Simulation summary

1. amorphous SiO₂ with 4.1 OH/nm², reaction O-H* + Ru(C6H6)(chd) → O-Ru(C6H6)(chd·H)* (Ru(C6H6)(chd) = (benzene)(1,3-cyclohexadiene)ruthenium) at a full inhibitor layer of (dimethylamino)trimethylsilane (bound by SiMe3(NMe2) + H* → SiC3H9* + C2H7N; 2.8 per nm²), less one molecule per cell,, 1.45 nm² supercell, gas pressure 10 Pa: transition-state theory on r2SCAN+rVV10 (remark: not checked against measurements; an unconfirmed saddle; one patch of a glass that a learned potential made; the slab has a lower form; with estimated vibrations) Arrhenius activation energy at 250 °C, relative to the adsorbed state 1.33 eV, log10 of the prefactor of the reaction from the adsorbed state in s⁻¹ at 250 °C 12.5, log10 of the first-order rate constant for reaction of the adsorbed species, in s⁻¹, at 250 °C -0.3, decadic logarithm of the reverse reaction rate constant, k in s⁻¹, at 250 °C 7.2, log10 of the site-normalized forward reaction rate in s⁻¹ at 250 °C, treating the reaction as irreversible -8.3
2. amorphous Si₃N₄ surface with 4.3 NH₂ nm⁻² and 4.3 NH nm⁻², reaction N-H* + SiMe3(NMe2) → N-SiMe3* + HNMe2 (SiMe3(NMe2) = (dimethylamino)trimethylsilane), 1.16 nm² supercell, gas pressure 10 Pa: transition-state theory on r2SCAN+rVV10 (remark: this method missed its lab check on sticking probabilities; its edge-sharing tetrahedra may be unusually reactive; one patch of a glass that a learned potential made; the slab has a lower form) Arrhenius activation energy at 250 °C, relative to the adsorbed state 1.34 eV, log10 of the prefactor of the reaction from the adsorbed state in s⁻¹ at 250 °C 11.4, log10 of the first-order rate constant for reaction of the adsorbed species, in s⁻¹, at 250 °C -1.5, decadic logarithm of the reverse reaction rate constant, k in s⁻¹, at 250 °C -3.6, log10 of the reaction probability per surface collision at 250 °C -13.5
3. bare Cu(111), reaction Hf(NO3)4 → HfN4O12* (with its ring open) at a full inhibitor layer of butanethiol (bound by BuSH → C4H9S* + ½ H2; 6.1 per nm²), 1.48 nm² cell, gas at 10 Pa: transition-state theory on optB88-vdW//r2SCAN+rVV10 (remark: not checked against measurements; a higher saddle may lie on the way; a surface atom is drawn up, over an unknown barrier; an unconfirmed saddle; with estimated vibrations) Arrhenius activation energy at 250 °C, relative to the adsorbed state 2.32 eV, log10 of the first-order rate constant for reaction of the adsorbed species, in s⁻¹, at 250 °C -9.4, log10 of the reaction probability per surface collision at 250 °C -19.5
4. bare TiN(100) slab, reaction C4H12NSi* + H2 → C4H13NSi + H* at a full inhibitor layer of bis(dimethylamino)dimethylsilane (bound by SiMe2(NMe2)2 → SiC4H12N* + C2H6N*; 1.1 per nm²), 1.78 nm² supercell, gas pressure 10 Pa: transition-state theory on r2SCAN+rVV10 (remark: this method missed its lab check on layers' densities and losses; its electronic state is in doubt; other bonds change too) Arrhenius activation energy at 250 °C, relative to the adsorbed state 2.39 eV, log10 of the prefactor of the reaction from the adsorbed state in s⁻¹ at 250 °C 13.2, log10 of the first-order rate constant for reaction of the adsorbed species, in s⁻¹, at 250 °C -9.9, decadic logarithm of the reverse reaction rate constant, k in s⁻¹, at 250 °C -1.9, Ea for desorption of the gaseous product (Arrhenius, 250 °C) 1.15 eV, log10 of the frequency factor for desorption of the gaseous product in s⁻¹ at 250 °C 18.9